Ta2Nb5Co6 (R-3m); r2SCAN; tantalum 5d density of states at the Fermi energy per eV per tantalum atom 0.72; niobium 4d density of states at the Fermi energy per eV per niobium atom 0.89; cobalt 3d density of states at the Fermi energy per eV per cobalt atom 0.76
Sr2ZrVO6 (P21/c); r2SCAN+U; conduction-band effective mass along b 0.64 m_0; electron m* (∥ a) 0.73 m_0; effective electron mass along c* 44 m_0
K2U2O7 (P21/c); r2SCAN; shear modulus 36.5 GPa; Young's modulus 92.2 GPa; Poisson's ratio ν 0.26; theoretical density 6.00 g/cm³; bulk modulus under hydrostatic loading 56.3 GPa; A^U 1.1
C14H16N14Zn (C2/m); r2SCAN+rVV10; m_e* (DOS) 2.2 m_0; N_c at 300 K 8.4e+19 cm^-3; ΔE to next CB 0.14 eV; m_h* 9.3 m_0; effective hole mass for density of states calculations 10 m_0; effective valence band density of states (300 K) 8.2e+20 cm^-3
OsYRa2O6 (Fm-3m); HSE06; theoretical bandgap 1.96 eV
Ni2GdP2 (I4/mmm); r2SCAN; principal EFG component V_zz at the Gd site -2.91 ×10²¹ V/m²; (V_xx − V_yy)/V_zz at the Gd site 0.01; unsigned quadrupole coupling constant (QCC) of Gd 89.3 MHz; highest-frequency Gd NQR line 44.6 MHz; principal EFG component V_zz at the Ni site 1.34 ×10²¹ V/m²; (V_xx − V_yy)/V_zz at the Ni site 0.03
CmAsO4 (I41/a); r2SCAN; unsigned quadrupole coupling constant (QCC) of O 8.34 MHz; highest-frequency O NQR line 2.47 MHz
Y2Zn3Ga5 (Ibam); r2SCAN; average Y Bader charge 1.65 e; average Zn Bader charge -0.37 e; average Ga Bader charge -0.44 e